Calculated properties

Q: What does ωB97M-V/SMD//B3LYP-D4 with no outer waters give for [MoO3Cl2(H2O)]²⁻ dissolved in water (distorted octahedral, S = 0)?
A: The Wiberg index W_Mo–Cl is 0.32, the min. Wiberg BO for Mo–O(oxo) is 1.50, the highest Mo–oxo Wiberg bond order is 1.54 and the Mo–OH2 Wiberg bond index is 0.16.